| crystal | symmetry | method | volume per atom [A^3/atom] |
|---|---|---|---|
| ordered HgS0.5Te0.5 | #156 | SevenNet-0 (machine-learned potential) | 32.0 |